First-principles data

Within r2SCAN+rVV10 with HSE06 band edges, a BaO2(001)/PbSe(100) heterostructure is found to have a valence offset (film less substrate) of -1.57 eV and a conduction offset (film less substrate) of 1.97 eV.